First-principles data

Na6CoSe4 [P63mc]
functional: r2SCAN
vibrational free energy (50 K): 25 meV/atom
vibrational free energy (100 K): 20 meV/atom
vibrational free energy (200 K): -3 meV/atom
vibrational free energy (298 K): -37 meV/atom
vibrational free energy (600 K): -184 meV/atom
vibrational free energy (1000 K): -440 meV/atom

barium yttrium copper telluride BaYCuTe₃ [#63], holes
functional: r²SCAN + SOC
remark: The undoped crystal's own electrons and holes change the coefficient by 10 μV/K or more up to 10¹⁸ per cm³ at 600 K and up to 10¹⁹ at 900 K, and the second set's often at heavier doping and lower temperature too. Those values hang on the gap, and on giving electrons and holes the same relaxation time. r2SCAN usually makes a gap too narrow. HSE06 gives these bands a gap of 0.90 eV
highest power factor over relaxation time (300 K): 4.0 ×10¹⁰ W/(m K² s)
highest power factor over relaxation time (600 K): 12 ×10¹⁰ W/(m K² s)
highest power factor over relaxation time (900 K): 20 ×10¹⁰ W/(m K² s)

zinc indium arsenide Zn₄InAs₃ [#166]
functional: HSE06 + SOC
undoped conductivity over relaxation time (a, 300 K): 68 ×10¹⁸ per Ω m s
undoped conductivity over relaxation time (a, 600 K): 70 ×10¹⁸ per Ω m s
undoped conductivity over relaxation time (a, 900 K): 72 ×10¹⁸ per Ω m s
undoped conductivity over relaxation time (c, 300 K): 160 ×10¹⁸ per Ω m s
undoped conductivity over relaxation time (c, 600 K): 160 ×10¹⁸ per Ω m s
undoped conductivity over relaxation time (c, 900 K): 160 ×10¹⁸ per Ω m s

ordered TiGe₀.₂₅Si₁.₇₅ [#24]
functional: r2SCAN
plasma energy: 4.8 eV
root mean square Fermi speed: 0.59 ×10⁶ m/s
coupling weighted logarithmic mean phonon energy: 29 meV
coupling weighted root mean square phonon energy: 33 meV
lambda times mean square phonon energy: 330 meV²
phonon energy below which half of lambda lies: 30 meV

iron niobium fluoride FeNbF₆ [#2]
functional: r²SCAN+U
energy above hull: 2 meV/atom
density: 3.82 g/cm³

Cu2GaAlTe4 [I-4], electrons
functional: r²SCAN + SOC
remark: The undoped crystal's own electrons and holes change the coefficient by 10 μV/K or more up to 10¹⁸ per cm³ at 900 K, and the second set's often at heavier doping and lower temperature too. Those values hang on the gap, and on giving electrons and holes the same relaxation time. r2SCAN usually makes a gap too narrow. HSE06 gives these bands a gap of 1.39 eV
Seebeck coefficient at 300 K (doping 1e+18 per cm³): -386 μV/K
Seebeck coefficient at 300 K (doping 1e+19 per cm³): -200 μV/K
Seebeck coefficient at 300 K (doping 1e+20 per cm³): -84 μV/K
Seebeck coefficient at 300 K (doping 1e+21 per cm³): -36 μV/K

C40 tantalum digermanide, temperature: 300 K
functional: r2SCAN
remark: metallic, and in good metals electrons carry most of the heat; the lattice part leaves out scattering by electrons, so may be too high
electronic thermal conductivity by Wiedemann Franz at 300 K: 17 W/(m K)
lattice thermal conductivity (a): 7.8 W/(m K)
lattice thermal conductivity (b): 7.8 W/(m K)
lattice thermal conductivity (c): 11 W/(m K)
observed: thermal conductivity = 0.35 W/(cm K), or 35 W/(m K)

silver magnesium fluoride Ag₆MgF₈ [#148]
functional: HSE06
electronic permittivity: 3.14
refractive index: 1.77
birefringence: 0.049
reflectance below the gap: 0.078
electronic polarisability: 20.2 Å³ per formula unit

As₂CaO₇Sr [#2]
functional: r2SCAN
remark: without LO-TO splitting
highest zone-center phonon: 907 cm⁻¹

zirconium tin oxide Zr₃SnO₈ [#215]
functional: r2SCAN
remark: without LO-TO splitting
highest zone-center phonon: 726 cm⁻¹

FeSi-type SbZr
functional: PBEsol + SOC
plasma energy: 3.7 eV
root mean square Fermi speed: 0.52 ×10⁶ m/s
coupling weighted logarithmic mean phonon energy: 16 meV
coupling weighted root mean square phonon energy: 18 meV
lambda times mean square phonon energy: 82 meV²
phonon energy below which half of lambda lies: 17 meV

magnesium zinc tin oxide MgZnSnO₄ [#74]
functional: r2SCAN
energy above hull: 0.0 meV/atom
cohesive energy: 4.68 eV/atom
density: 5.64 g/cm³
formation energy with spin-orbit coupling: -2.128 eV/atom

barium strontium uranium oxide BaSr₄U₃O₁₄ [#64]
functional: r2SCAN
remark: has imaginary modes; without LO-TO splitting
highest zone-center phonon: 766 cm⁻¹

calcium gallium arsenide Ca₅Ga₂As₆ [#55], electrons
functional: HSE06 + SOC
highest power factor over relaxation time (300 K): 7.7 ×10¹⁰ W/(m K² s)
highest power factor over relaxation time (600 K): 17 ×10¹⁰ W/(m K² s)
highest power factor over relaxation time (900 K): 25 ×10¹⁰ W/(m K² s)

ordered Ga₀.₇₅Al₀.₂₅P [#215], holes
functional: PBEsol on HSE06 bands + SOC
density of states mass of all valleys at 300 K: 1.0 m_e
effective density of states at 300 K: 2.6 ×10¹⁹ per cm³
modelled Seebeck coefficient at 1e18 per cm3 at 300 K: 460 μV/K
modelled highest power factor at 300 K: 27 μW/(cm K²)
electronic permittivity: 8.70
static permittivity: 10.8

GeSbZr [#129]
functional: r2SCAN
phonon energy below which half of the resistivity at 77 K lies: 15 meV